Calculated properties

LaCoNi$_2$Ga$_4$ in R$\bar{3}$m
functional: r2SCAN
calculated electronic band gap: 0.00 eV

Rb$_4$BeH$_6$ in Cm
functional: HSE06
calculated electronic band gap: 4.20 eV

Na$_2$TlPuBr$_6$ in R3
functional: HSE06
calculated electronic band gap: 3.30 eV

C$_{12}$H$_{10}$Br$_4$Hg$_2$N$_4$ in P$\bar{1}$
functional: HSE06
calculated electronic band gap: 2.78 eV

LiMoOsAl in F$\bar{4}$3m
functional: HSE06
calculated electronic band gap: 0.00 eV

M-Nb$_2$O$_5$ in I4/mmm
functional: HSE06
calculated electronic band gap: 2.86 eV
expt.: Nb2O5 (phase not stated): band gap = 3.49 eV (approximate)

SmYNCl$_3$ in C2/m
functional: HSE06
remark: 4f levels left out
calculated electronic band gap: 3.07 eV

BaSrBiSbO$_6$ in P$\bar{1}$
functional: HSE06
calculated electronic band gap: 2.91 eV

barite-type RbClO$_4$
functional: HSE06
calculated electronic band gap: 7.86 eV

ZnCr$_2$O$_4$ in Fd$\bar{3}$m
functional: r2SCAN+U
calculated electronic band gap: 3.09 eV

LiPbMnO$_4$ in Imma
functional: HSE06
calculated electronic band gap: 1.93 eV

Cs2SeO3 in P-3m1
functional: HSE06
calculated electronic band gap: 5.52 eV